Simulation summary

[r2SCAN+rVV10] Sb5 cluster adsorbed on clean InP(110), most favorable lying-down configuration (remark: the flat form isn't level): shortest Sb-Sb bond length in the cluster = 2.82 angstrom, d_min to surface P = 2.52 angstrom, Q_Bader of the cluster = 0.24 e, μ_spin(cluster), Hirshfeld = 0.8 μ_B, adhesion energy from a single-point free-cluster reference at the supported geometry (positive if bound) = 6.17 eV